hydroxylated wurtzite ZnO(10-10) bearing terminal OH, bridging OH and H2O at 3.0, 3.0 and 3.0 per nm² respectively, O atom (in C4H10AlO; bonded to C and Al; accepting an H bond from O) of the adsorbed product of the step O-H* + AlMe2(OiPr) → O-AlMe(OiPr)* + CH4, θ = 0.75 nm⁻² by r2SCAN ΔSCF on r2SCAN+rVV10 geometries (remark: its lab check passed, but had no case like this; the product may have lower forms) => BE(O 1s) relative to E_vac of the surface prior to adsorption (single-line experimental calibration) 535.82 eV, O 1s core-level shift with respect to the substrate line 0.86 eV, ΔBE_initial(O 1s) vs. substrate peak -0.50 eV, screening component of the substrate-referenced oxygen 1s binding-energy shift 1.36 eV
(0001) face of hexagonal-phase La2O3 after hydroxylation, with OH at an areal density of 10.0 nm⁻², surface O atom (bonded to 3 La, and to Al of the adsorbate; 0.7 Å below the adsorbate-free surface's top heavy atom) beside the adsorbed product of the step O-AlMe(OiPr)* + H2O → O-Al(OH)(OiPr)* + CH4 (earlier: AlMe2(OiPr) monomer binds at O-H and loses Me as CH4), θ = 0.83 nm⁻² by HSE06 ΔSCF on r2SCAN+rVV10 geometries (remark: its lab check passed, but had no case like this; one of several forms of this termination; the surface is metastable, as it has a lower form; the product may have lower forms; a little less sure, as it converged slowly) => BE(O 1s) relative to E_vac of the surface prior to adsorption (single-line experimental calibration) 532.91 eV
subsurface interstitial O under the Mo/Si-terminated tetragonal MoSi2(110) surface, the most weakly bound atom of an adsorbed layer of 9.3 O atoms/nm² (5 per cell), with the others left on the surface, most stable site 2.15 to 4.3 Å deep by rev-vdW-DF2 => wavenumber ν̃ of the lowest of three localised oxygen vibrations in a static lattice 284 cm⁻¹, middle of the three vibrational frequencies of O (host atoms fixed) 375 cm⁻¹, frozen-host frequency of the hardest of the three vibrational modes of the oxygen atom 644 cm⁻¹
H interstitial defect in the vicinity of the orthorhombic HfO2(100)/a-Al2O3 interface, 6.3 Å inside o-HfO2 from interface #2, 1 O neighbours at charge +1, 2 Hf neighbours at charge -1 by r²SCAN (remark: one site in one model; the H stays a proton, with its electrons on the stack's own atoms; its depth differs with its charge; the same calculation in HSE06 missed its lab check) => effective U for charge state 0 -3.10 eV
amorphous 2:1:3 indium-gallium-zinc oxide, O atom (bonded to 1 Ga and 3 Zn at 1.82 to 2.23 Å), quenched sample no. 5, free of defects by HSE06 on r2SCAN geometries (remark: such values missed their lab check; a learned potential made the glass) => ¹⁷O quadrupolar coupling constant C_Q -2.55 MHz
hydroxylated monoclinic HfO2(-111), with 2.3 terminal OH and 2.3 bridging OH per nm², reaction O-H* + SiMeCl3 → O-SiMeCl2* + HCl (first ligand exchange), 1.31 nm² cell by r2SCAN+rVV10 (remark: this method missed its lab check on barriers; a lower path may exist) => activation barrier from the start of the path 0.60 eV, ΔE‡ relative to separated reactants -0.26 eV, reverse reaction barrier, measured from an intermediate 1.47 eV, overall energy barrier including desorption (largest rise from any state to a subsequent one) 0.79 eV
XeF2 adsorbed on fluorinated anatase TiO2(101), with 5.2 terminal F and 5.2 bridging F per nm², coverage 0.86 per nm², intact by RPBE-D3//r2SCAN+rVV10 (remark: not checked against measurements) => energy of adsorption, negative when adsorption is favorable -0.22 eV
initially bare m-WO3(001) after substitution of 0.9 O/nm² by 2 Br per O removed, simulation cell with a 1.08 nm² cross-section parallel to the surface by r2SCAN+rVV10 => ΔE_vac vs. the unmodified surface (referenced to the potential deep in the slab) 0.22 eV